DFT results

crystal; symmetry; system; theory; remark; result
clean (-111) face of HfO2 in the monoclinic phase; -; "surface O atom (bonded to 2 Hf, and to Si of the adsorbate; level with the adsorbate-free surface's top heavy atom) beside intact adsorbed SiCl4, areal coverage of 0.76 per square nanometer"; HSE06 ΔSCF on r²SCAN+rVV10 geometries; "its lab check passed, but had no case like this; at best metastable, as a reacted form is lower"; "core-level O 1s binding energy (from the vacuum level of the adsorbate-free surface, calibrated to one measured line) 535.87 eV; core-level O 1s binding-energy shift (relative to the substrate's own line) 0.38 eV"
Nb; Im-3m, #229; Ru diffusion via vacancies, replacing niobium, with a niobium-site vacancy as its partner; r²SCAN; -; "Bader charge of Ru (in the lowest state) -1.56 e; magnetic moment of Ru (in the lowest state) 0.0 μB; relaxation volume (in the lowest state) -13.5 Å³; shortest Ru-Nb distance (in the lowest state) 2.77 Å"
second transition state in the aqueous oxidation of the Ge-Si bond of Ge(SiH3)(OH)2-SiH3 (a cluster model of SiGe) by peracetic acid with HF; -; "3 further explicit waters, etchant at 1 mol/L, its parts already together, multistep oxidation; at this point: Ge-O forms, Ge-Si breaks, O-O breaks and H transfer"; ωB97M-V/SMD//B3LYP-D4; -; "Ge-Si Wiberg bond order (bond to the leaving group) 0.64; intrinsic atomic orbital charge on the central Ge 0.71 e; intrinsic atomic orbital charge on the leaving Si 0.69 e; Ge-O Wiberg bond order (forming bond) 0.12"
zircon-type ZrSiO4; -; substitutional Sn impurity at the Zr site (Sn_Zr), best-case growth conditions for incorporation, μ_Sn = -3.41 eV and μ_Zr = -9.29 eV with the elemental standard states as zero; r²SCAN with HSE06 band edges; not checked against measurements; "formation energy with Fermi level at valence band top (charge 0) 0.84 eV; formation energy with Fermi level at valence band top (charge -1) 5.95 eV; formation energy with Fermi level at valence band top (charge -2) 10.94 eV; formation energy with Fermi level in mid gap 0.84 eV"